Computed values

Crystal & Space group & Theory & Highest Stoner factor \\
\hline
Pt$_{2}$Mo & Immm & linear response in LDA & 0.50 \\